1. initially bare TiN(100), then modified (N replaced by O: 2.8 per nm²), recoil ejection of O from the surface, O sitting 0.14 Å below the top atom, 5-fold coordinated to substrate Ti, kicked straight out along the normal, lateral cell area 0.71 nm², 0 K: r2SCAN mean length of its O-Ti bonds to the surface (before the kick) 2.21 Å, Bader charge of the kicked O (before the kick) -1.42 e, mean Bader charge of the Ti bonded to it (before the kick) 1.74 e